First-principles data

Crystal  Space group  Theory  Mean atomic volume [A^3/atom]
cubic Ba4CaB3N6  Im-3m  r²SCAN  17.6
triclinic RbCaFe2Br8  P-1  r2SCAN+U+rVV10  32.5
tetragonal LaFeGaAl2  P4/mmm  r²SCAN  19.4
Cs2LiYbAt6  Fm-3m  r2SCAN+rVV10  44.8
orthorhombic BaPdZn2Ga  Imm2  r²SCAN  21.7
tetragonal SrPbCl4  I41/amd  r2SCAN+rVV10  28.0
tetragonal Nb2W  I4/mmm  r²SCAN  17.2
monoclinic BaAg2RuF8  P2/m  r²SCAN  15.7